First-principles data

| formula | symmetry | case | measured | theory | remark | result |
|---|---|---|---|---|---|---|
| orthorhombic Al₅P₂AsSb₂ | Imm2, No. 44 | at 6 GPa | - | r²SCAN | - | hole mass (harmonic mean over directions) 0.279 m_e |
| rhombohedral Sn₂GeS₆ | R3̄, No. 148 | at 1 GPa | - | rev-vdW-DF2 | - | hole mass (harmonic mean over directions) 0.721 m_e |
| CsTlSnF6 | P312 | - | - | r²SCAN | doubtful | hole mass (harmonic mean over directions) 5.300 m_e |
| orthorhombic HgCd₃Se₂Te₂ | Amm2, No. 38 | - | - | mBJ | - | hole mass (harmonic mean over directions) 0.273 m_e; median energy of the optical transitions 4.875 eV |
| CsPbCl3 | Pm-3m | on the lattice of CsPbBr3 | - | GLLB-SC | - | hole mass (harmonic mean over directions) 0.340 m_e |
| Sr4SO3 | P-43m | - | - | r²SCAN | doubtful | hole mass (harmonic mean over directions) 3.364 m_e |
| monoclinic C₆H₆S₄ | P2₁, No. 4 | - | - | r2SCAN+D3(BJ) | doubtful | hole mass (harmonic mean over directions) 3.132 m_e |
| MgZn5S4Se2 | P3m1 | at 3 GPa | - | r2SCAN+D4 | - | hole mass (harmonic mean over directions) 0.458 m_e |
| Li2ZnGeS4 | I-42m | - | - | HSE | doubtful | hole mass (harmonic mean over directions) 0.686 m_e |
| ZnBe4SeTe4 | Imm2 | - | - | r²SCAN | - | hole mass (harmonic mean over directions) 0.331 m_e |
| bromoform (CHBr₃) | P6₃, No. 173 | - | - | HSE06+D3(BJ) | doubtful | hole mass (harmonic mean over directions) 4.386 m_e |
| monoclinic Pb₄SSeTe₂ | C2, No. 5 | - | - | r²SCAN | doubtful | hole mass (harmonic mean over directions) 0.138 m_e |
| monoclinic NbLu₂LiO₆ | P2₁/c, No. 14 | -0.8% biaxial strain in the (010) plane | - | HISS+SOC | doubtful | hole mass (harmonic mean over directions) 2.774 m_e |
| orthorhombic NbTaRb₂O₆ | Imm2, No. 44 | - | - | AM05 | doubtful | hole mass (harmonic mean over directions) 1.645 m_e |
| C4H9NO4Se | Pc | at 3 GPa | - | r2SCAN+D3(BJ) | - | hole mass (harmonic mean over directions) 1.514 m_e |
| trigonal TlHgRbCl₆ | P312, No. 149 | on the lattice of CsHgTlCl6 | - | HSE12s | doubtful | hole mass (harmonic mean over directions) 4.631 m_e |
| C6H12 | P21/c | - | - | vdW-DF-cx | doubtful | hole mass (harmonic mean over directions) 2.774 m_e |
| TiRuFeGe | F-43m | - | - | SCAN+rVV10 | - | hole mass (harmonic mean over directions) 0.292 m_e; median energy of the optical transitions 3.060 eV |
| CaIrO3-type magnesium metagermanate | - | - | - | SCAN+rVV10 | - | hole mass (harmonic mean over directions) 1.651 m_e |
| trigonal Al₃Ga₃P₄Sb₂ | P3m1, No. 156 | - | - | HLE17 | doubtful: the gap is so narrow that the bands may be inverted | hole mass (harmonic mean over directions) 0.252 m_e |
| tetragonal SrKAs | P4/nmm, No. 129 | on the lattice of KSrSb | - | GGA-PBEsol | - | hole mass (harmonic mean over directions) 1.038 m_e; median energy of the optical transitions 2.857 eV |
| SnHg3S4 | P-43m | - | - | r²SCAN | - | hole mass (harmonic mean over directions) 0.918 m_e |
| BaCu2Se2 | Pnma | +1.5% biaxial strain in the (001) plane | - | GGA-PBEsol | - | hole mass (harmonic mean over directions) 0.290 m_e; median energy of the optical transitions 3.609 eV; energy relative to the unstrained cell 3.087 meV/atom; mean in-plane stress, positive in tension 1.617 GPa |
| trigonal CdSr₂H₆ | P3̄m1, No. 164 | - | - | WC | - | hole mass (harmonic mean over directions) 0.363 m_e |
| K2Cd2STeSe | Cm | +0.75% biaxial strain in the (001) plane | - | r²SCAN | doubtful | hole mass (harmonic mean over directions) 0.582 m_e |
| rhombohedral Sn₃Ge₂SiN₈ | R3m, No. 160 | - | - | GLLB-SC | - | hole mass (harmonic mean over directions) 0.540 m_e |
| SiP2O6F2 | P-3 | - | - | r2SCAN+D3(BJ) | doubtful | hole mass (harmonic mean over directions) 2.622 m_e |
| Zn3CdGa2N2O4 | P1 | +0.75% uniaxial strain along [100] | - | GGA-PBEsol | - | hole mass (harmonic mean over directions) 0.402 m_e; energy relative to the unstrained cell 0.396 meV/atom; uniaxial stress, positive in tension 1.489 GPa |
| rhombohedral YKS₂ | R3̄m, No. 166 | on the lattice of KLaS2 | - | r2SCAN+SOC | - | hole mass (harmonic mean over directions) 1.991 m_e |
| open-framework Si (Si24) | Cmcm | - | Si (phase not stated): hole mass 0.16 m_e (smallest effective mass) | MS0 | - | hole mass (harmonic mean over directions) 0.340 m_e |
| orthorhombic PtCa₂O₄ | Cmmm, No. 65 | - | - | r²SCAN | doubtful | hole mass (harmonic mean over directions) 1.744 m_e |
| monoclinic C₁₄H₁₀Br₂ | P2₁/c, No. 14 | at 1.5 GPa | - | r2SCAN+D3(BJ) | - | hole mass (harmonic mean over directions) 4.575 m_e |